| Formula | System | Method | Remark | Result |
|---|---|---|---|---|
| F in place of one Si atom 4.5 Å below the Mo/Si-terminated tetragonal MoSi2(110) surface | - | RPBE on rescaled rev-vdW-DF2 geometries | the same calculation in rev-vdW-DF2 missed its lab check on pure metals | F-for-Si substitutional energy with μ(F) = E(HF, gas) − ½E(H₂, gas) and μ(Si) = E(solid Si) per atom 3.70 eV |
| otherwise clean silicon (001) surface with (2×1) terraces separated by rebonded SB steps | reaction CH3* + H* → CH4(g) (recombinative desorption) at two neighbouring rebonded atoms at a step's foot (Si-CH3 and Si-H), 4.73 nm² cell | RPBE//r²SCAN+rVV10 | not checked against measurements; a structure isn't fully relaxed; its electronic state is in doubt; other bonds change too; the steps were kept buckled, though a level form with spins is lower in some methods | overall reaction energy, products separated 1.47 eV; E_rxn, adsorbed final state, no desorption 1.51 eV |
| gas-phase ion-pair formation e⁻ + PCl2(NEt2) → PCl(NEt2)⁺ + Cl⁻ + e⁻ | - | ωB97M-V//ωB97X-D3(BJ) | not checked against measurements | thermochemical threshold Eth(0 K) 6.35 eV |
| InGaZnO₄ (amorphous, quench rate = 3 K/ps) | O atom (bonded to 2 In and 1 Ga; 3.09 Å from the defect) at an O vacancy holding one H (charge +1; as H on metal; the missing O was bonded to 3 Ga; nearest metals Ga at 1.6 Å, Ga at 2.1 Å, Ga at 2.7 Å, Ga at 2.8 Å and In at 3.3 Å) | DFT-r2SCAN | not checked against measurements; a learned potential made the glass; includes a lasting rearrangement of the glass; without the cell's charged background, about 0.2 eV higher per unit of positive charge; with the core hole its sign may differ | initial-state O 1s binding energy relative to the average for oxygen in the defect-free film -0.81 eV; ΔEB(O 1s, initial state) with respect to the same site in the defect-free cell 0.05 eV |
| amorphous Al2O3 with 7.2 OH per nm² | reaction SnCl4 → SnCl3* + Cl*, 1.11 nm² cell, gas at 10 Pa | transition-state theory on optB88-vdW//r²SCAN+rVV10 | r2SCAN+rVV10 missed its lab check on sticking probabilities; one patch of a glass that a learned potential made; other bonds change too; the slab has a lower form; with estimated vibrations | decadic logarithm of the rate coefficient in s⁻¹ for reaction out of the adsorbed state at 250 °C 6.6 |
| trigonal YOF | Ru substituting for Y (RuY) | r²SCAN with HSE06 band edges | - | zero-phonon energy for hole capture at a centre of charge -1 3.60 eV; lattice relaxation energy for hole capture by the -1 charge state 1.07 eV; average phonon energy ⟨ħω⟩ for hole trapping at a defect of charge -1 59 meV; S (Huang–Rhys, lower bound) for h⁺ capture at q = -1 18.0; classical NMP hole-capture barrier (initial charge state -1) 1.50 eV; spectral width of the emission at T = 300 K (h⁺ capture, initial q = -1) 0.66 eV |
| gallium nitride GaN | Ti interstitial (Tiᵢ), charge +2, spin 1, about C3v symmetry, nucleus: Ti with 6 N at 2.12 to 2.34 Å and 6 Ga at 2.34 to 2.65 Å, part of the defect and with the most spin | DFT-HSE06 | - | site spin magnetisation (Voronoi-cell integration) 1.450 electrons; net s-electron spin within the atom's projector augmented-wave sphere 0.010 electrons; site-projected net spin of p character (PAW sphere) 0.013 electrons; d-orbital spin population in the atom's PAW sphere 1.412 electrons |
| Be–Ti pair (neutral atoms, isolated) | lowest electronic state found, classical scattering by the repulsive part of the potential, Ti striking Be at rest, by laboratory energy | scalar-relativistic r²SCAN | not checked against measurements | nuclear stopping cross section per target atom at a projectile energy of 631 eV 297 eV Å²; nuclear stopping cross section per target atom at a projectile energy of 1893 eV 455 eV Å²; nuclear stopping cross section per target atom at a projectile energy of 6311 eV 605 eV Å²; nuclear stopping cross section per target atom at a projectile energy of 18934 eV 681 eV Å² |
| orthorhombic Pca2₁ HfO₂ with Zr on 75% of cation sites, the dopants ordered in consecutive neighbouring cation planes perpendicular to the polar phase's b axis | stress-free, Zr24Hf8O64 cell, uniform polarization reversal with the polar and spacer layers swapping roles | r²SCAN+rVV10 | not checked against measurements; another path to the same state is lower | ferroelectric switching barrier 103.3 meV per formula unit |
| gas-phase reaction GaH2(iBu) → GaH + isobutane | - | PBE0-D3(BJ) | not checked against measurements | one-step enthalpy of the transition state relative to the reactants at 298 K 253.0 kJ mol⁻¹; activation entropy ΔS‡ at T = 298 K and p = 1 bar for a single step 5 J/(mol K) |
| single Sc atom on free-standing graphene with a four-atom hole made by removing one C and the three atoms bonded to it, whose 6 rim atoms each carry one H | - | rev-vdW-DF2 on r²SCAN+rVV10 geometries | the same calculation in r2SCAN+rVV10 missed its lab check | adsorption energy at the most stable site, relative to the isolated atom (positive = bound) 3.17 eV; transition-state energy relative to the isolated atom, for passage through the sheet -2.97 eV; energy relative to an adatom on the pristine sheet at its deepest site -1.63 eV; transition-state energy for passing through the sheet, relative to an adatom on the pristine sheet -1.42 eV |
| Σ15 (5-12)[11-2] symmetric tilt grain boundary in fcc Al | - | DFT-r2SCAN | - | nearest-neighbor Al-Al distance (shortest) 2.51 Å |
| amorphous SiO2 with 4.1 OH per nm² | surface O atom (bonded to Si; accepting an H bond from N, accepting an H bond from O; 0.1 Å below the adsorbate-free surface's top heavy atom) beside reacted tBuNH2 (turned into C4H12N (with H from the slab, with no bond to the surface)), coverage 0.69 per nm² | r²SCAN+rVV10 | one small patch, and a learned potential made the glass; the surface is metastable, as it has a lower form; other products may be lower | oxygen–silicon bond length 1.58 Å; H···A hydrogen-bond length (accepted from O) 1.40 Å; H···A hydrogen-bond length (accepted from N) 1.51 Å |
| Ba–W pair (neutral atoms, isolated) | lowest electronic state found, relative to the separate atoms | scalar-relativistic Hartree-Fock | not checked against measurements | V(r = 0.9 Å) 514.4 eV; V(r = 1 Å) 330.1 eV; V(r = 1.1 Å) 215.2 eV |
| N_S adjacent to V_S in the same S plane, free-standing 2H-MoS₂ single layer | - | DFT-HSE06 | not checked against measurements | binding energy Eb (energy released on pairing) for neutral defects 0.11 eV |
| thermal atomic layer deposition of Al₃Ti on the aluminum-terminated (110) surface of Al₃Ti from Ti(CH₃CH(CH₃)O)4, Al(CH₃)₂Cl and H₂ pulsed in that order | doses: 10 Pa for 2 s then 100 Pa for 10 s then 100 Pa for 10 s, with 5 s purges | a mean-field microkinetic model on rev-vdW-DF2 (worse than guessing on published processes) | this model missed its lab check; the model has no sink for the precursor's carbon, so any that stays limits growth; saturation is unsure, as dense layers rebuild the surface; no growth of Al3Ti, with solid C favoured; that may be false, as this functional puts deposition too far uphill | net number of Al atoms deposited per unit area per cycle at 300 °C 0.00 atoms/nm²; net number of Ti atoms deposited per unit area per cycle at 300 °C 0.00 atoms/nm² |